First-principles data

Ga dangling bond with three N back-bonds and added SH near the SiO2 interface on the polar faces of GaN, Ga-face GaN(0001)/SiO2, interface no. 1, 0.6 Å on the GaN side by HSE06 hybrid DFT (remark: one site in one model; a lower structure may be missing; the passivant also bonds to other atoms; a nearby site is lower; a lower state of another sort isn't counted; its depth differs with its charge; this method missed its lab check) => (+2/0) charge transition level above the VBM of GaN 0.62 eV
an O vacancy with added 2 H near the interface of Al2O3 on GaN(0001), 1.1 Å into the amorphous Al2O3 from interface 1, the Ga face, (0001), of GaN against Al2O3 by r2SCAN meta-GGA (remark: one site in one model; the passivant doesn't stay bonded at the defect; includes a wider rearrangement of the stack; the same calculation in HSE06 missed its lab check) => (+4/+2) charge transition level above the VBM of GaN 0.24 eV
an N vacancy near the interface of Al2SiO5 on GaN(0001), 0.8 Å into the GaN from interface 2, the N face, (000-1), of GaN against Al2SiO5 by HSE06 hybrid DFT (remark: one site in one model; one charge is only metastable; this method missed its lab check) => (-1/-2) charge transition level above the VBM of GaN 4.21 eV, (-2/-3) charge transition level above the VBM of GaN 4.46 eV
near-interface Ga vacancy in a pseudomorphic Al0.5Ga0.5N/GaN(0001) heterostructure, 3.5 Å into Al0.5Ga0.5N from interface 2, N-face GaN (000-1) / Al0.5Ga0.5N, 4-fold N coordination by r2SCAN meta-GGA (remark: one site in one model; one charge is only metastable; a broken-symmetry spin state; the same calculation in HSE06 missed its lab check) => (+1/0) charge transition level above the VBM of GaN -0.15 eV
an N vacancy with added H near the interface of Si3N4 on the polar faces of GaN, 3.9 Å into the GaN from interface 1, the Ga face, (0001), of GaN against Si3N4 by HISS (remark: one site in one model; one charge is only metastable; the same calculation in HSE06 missed its lab check) => (0/-1) charge transition level above the VBM of GaN 4.25 eV
near-interface Ga vacancy in a pseudomorphic Al0.25Ga0.75N/GaN(0001) heterostructure, 1.0-Å depth in GaN relative to interface 1, (0001) (Ga-polar) GaN face adjoining Al0.25Ga0.75N, bonded to 4 N atoms by HISS (remark: one site in one model; the same calculation in HSE06 missed its lab check) => (0/-1) charge transition level above the VBM of GaN 1.73 eV, (-1/-2) charge transition level above the VBM of GaN 2.28 eV, (-2/-3) charge transition level above the VBM of GaN 2.70 eV
H_i near the HfO2/GaN(0001) interface, 1.2 Å into the GaN from interface 1, the Ga face, (0001), of GaN against HfO2, bonded to 1 N at charge +1, bonded to 1 Ga + 1 Hf at charge -1 by HSE06 hybrid DFT (remark: one site in one model; a metastable level; includes a wider rearrangement of the stack; the H stays a proton, with its electrons on the stack's own atoms; its depth differs with its charge; this method missed its lab check) => (0/-1) charge transition level above the VBM of GaN 1.24 eV, E_C − E_t (0/-1, GaN) 1.97 eV, 0/-1 trap level above the valence band edge of amorphous HfO2 2.30 eV, energy from the 0/-1 transition level up to the amorphous HfO2 CBM 3.25 eV